DFT results

r²SCAN+rVV10 gives Na2FeCuAs2 (Ibam) a ΔH<sub>f</sub> of -0.41 eV atom⁻¹.
r²SCAN gives stishovite (SiO2) (P42/mnm) a ΔH<sub>f</sub> of -2.88 eV atom⁻¹. Measurements on it find a formation enthalpy of -874.4 kJ/mol (stishovite, 298 K).
r²SCAN predicts that K4Au3F13 (C2/m) has a ΔH<sub>f</sub> of -2.02 eV atom⁻¹.
PBE predicts that WCoP (Pnma) has a ΔH<sub>f</sub> of -0.45 eV atom⁻¹.
r²SCAN+U gives potassium chromite (P6<sub>3</sub>/mmc) a ΔH<sub>f</sub> of -2.14 eV atom⁻¹.
r²SCAN gives ZrMnAl (Amm2) a ΔH<sub>f</sub> of -0.42 eV atom⁻¹.
r²SCAN+rVV10 gives MnNiSb2 (P-3m1) a ΔH<sub>f</sub> of -0.22 eV atom⁻¹.
r²SCAN predicts that CsAg<sub>2</sub>F<sub>5</sub> (P-1) has a ΔH<sub>f</sub> of -1.77 eV atom⁻¹.
rev-vdW-DF2 gives BaMg<sub>2</sub>Sb<sub>2</sub> (P-3m1) a ΔH<sub>f</sub> of -0.82 eV atom⁻¹.
r²SCAN+U predicts that Ni<sub>4</sub>PdO<sub>5</sub> (I4/m) has a ΔH<sub>f</sub> of -0.99 eV atom⁻¹.
r²SCAN+rVV10 predicts that AlSeCl (Pnma) has a ΔH<sub>f</sub> of -1.38 eV atom⁻¹.
PBEsol predicts that TiW<sub>2</sub>O<sub>6</sub> (P4<sub>2</sub>/mnm) has a ΔH<sub>f</sub> of -2.33 eV atom⁻¹.
PBE predicts that Lu<sub>2</sub>BiO<sub>4</sub>I (R-3m) has a ΔH<sub>f</sub> of -2.33 eV atom⁻¹.
PBE gives CsNaO (P4/nmm) a ΔH<sub>f</sub> of -1.05 eV atom⁻¹.
HSE06 gives BeAl2O4 (Pnma) a ΔH<sub>f</sub> of -3.09 eV atom⁻¹. When it is measured, the formation enthalpy is -3.4066 eV/atom (chrysoberyl, 298.15 K).
r²SCANh predicts that LiBeBO<sub>3</sub> (P1) has a ΔH<sub>f</sub> of -2.66 eV atom⁻¹.
r²SCAN gives Li<sub>2</sub>AgB<sub>2</sub> (P-6m2) a ΔH<sub>f</sub> of -0.10 eV atom⁻¹.
r²SCAN predicts that RbMnOF (Cc) has a ΔH<sub>f</sub> of -2.17 eV atom⁻¹.
r²SCAN predicts that Pb<sub>2</sub>MgOsO<sub>6</sub> (I4/m) has a ΔH<sub>f</sub> of -1.57 eV atom⁻¹.
PBE predicts that CsCu3Se2 (P-3m1) has a ΔH<sub>f</sub> of -0.46 eV atom⁻¹.
r²SCAN predicts that BaNi<sub>2</sub>P<sub>4</sub> (C2/m) (ISPIN = 1) has a ΔH<sub>f</sub> of -0.70 eV atom⁻¹.
r²SCAN+rVV10 gives LuAgTe<sub>2</sub> (P3m1) a ΔH<sub>f</sub> of -0.97 eV atom⁻¹.
r²SCAN+rVV10 predicts that KOsWO<sub>6</sub> (Ima2) has a ΔH<sub>f</sub> of -1.89 eV atom⁻¹.
PBE predicts that Li7Pt2Ga (Imma) has a ΔH<sub>f</sub> of -0.42 eV atom⁻¹.
r²SCAN predicts that SrEuMgWO<sub>6</sub> (F-43m) has a ΔH<sub>f</sub> of -3.00 eV atom⁻¹.
r²SCAN gives LuYO<sub>2</sub>Cl<sub>2</sub> (Pmmn) a ΔH<sub>f</sub> of -3.34 eV atom⁻¹.
PBE gives YNi3 (R-3m) a ΔH<sub>f</sub> of -0.40 eV atom⁻¹.
r²SCAN predicts that Ni<sub>3</sub>Bi<sub>2</sub>S<sub>2</sub> (Pmmn) has a ΔH<sub>f</sub> of -0.30 eV atom⁻¹.
PBE predicts that RbSnBi (P63mc) has a ΔH<sub>f</sub> of -0.28 eV atom⁻¹.
r²SCAN+rVV10 predicts that Ca5Sb3 (Pnma) (no spin) has a ΔH<sub>f</sub> of -1.16 eV atom⁻¹.
HSE06 gives LiBiS<sub>2</sub> (I4<sub>1</sub>/amd) a ΔH<sub>f</sub> of -0.77 eV atom⁻¹.
PBE predicts that ZrMn<sub>2</sub>B<sub>2</sub>C (Cmmm) has a ΔH<sub>f</sub> of -0.47 eV atom⁻¹.